{"compound": "Al4PAs2Sb", "space_group": "P-42m", "method": "LDA", "bulk modulus K [GPa]": 73}
{"compound": "Mg2HfZrN4", "space_group": "P2/m", "method": "PET-OMat-S (machine-learned potential)", "bulk modulus K [GPa]": 176}
{"compound": "nickel thioindate", "space_group": "C2/m", "method": "rVV10", "bulk modulus K [GPa]": 41}
{"compound": "Cd4HgSe5", "space_group": "I-4", "method": "PET-OMAD-S (machine-learned potential)", "bulk modulus K [GPa]": 51}
{"compound": "IrIn2", "space_group": "I4/mcm", "method": "SevenNet-0 (machine-learned potential)", "bulk modulus K [GPa]": 91}
{"compound": "In3Al3PN5", "space_group": "P3m1", "method": "PBEsol", "bulk modulus K [GPa]": 134}
{"compound": "MgAl2Se4", "space_group": "P-42m", "method": "PBEsol", "bulk modulus K [GPa]": 41}
{"compound": "RuPd2NiGe2", "space_group": "P-4m2", "method": "SevenNet-l3i5 (machine-learned potential)", "bulk modulus K [GPa]": 158}
{"compound": "WRh2", "space_group": "Immm", "method": "PET-OMat-S (machine-learned potential)", "bulk modulus K [GPa]": 260}
{"compound": "NbWRuC", "space_group": "P-6m2", "method": "PBEsol", "bulk modulus K [GPa]": 291}
{"compound": "KNa2Au3SbP", "space_group": "R3m", "method": "PET-OMAD-S (machine-learned potential)", "bulk modulus K [GPa]": 31}
{"compound": "BaMnCoP2", "space_group": "I-4m2", "method": "PET-OMat-S (machine-learned potential)", "bulk modulus K [GPa]": 79}
{"compound": "CsSrP", "space_group": "P4/nmm", "method": "PET-OMat-S+D3(BJ) (machine-learned potential)", "bulk modulus K [GPa]": 20}
{"compound": "Cu3AuI4", "space_group": "P-43m", "method": "PBEsol", "bulk modulus K [GPa]": 48}
{"compound": "Ba6SrMg2Ca3", "space_group": "Imm2", "method": "PBEsol", "bulk modulus K [GPa]": 13}
{"compound": "Sr4ZnCd", "space_group": "Cmmm", "method": "HSE06", "bulk modulus K [GPa]": 17}